Calculated properties

monoclinic Co3 La2 Ru1 (C2/m) by r2SCAN meta-GGA → formation energy from the elements 0.0 eV per atom
trigonal O6 Ru1 Sn1 Y1 (P-31c) by r2SCAN meta-GGA → crystallographic density Dx 5.84 g/cc, energy above the convex hull of competing phases 40 meV/atom, E_coh per atom 5.53 eV per atom
monoclinic O2 V1 (P21/c) by r2SCAN meta-GGA → largest atomic magnetic moment 0.80 Bohr magnetons, net magnetization 0.35 T, energy gain of the FM state over the most stable alternative spin configuration 16 meV per magnetic atom
monoclinic As4 Ba1 Ga2 La2 (P21/c) by r2SCAN meta-GGA → formation energy from the elements -1.2 eV per atom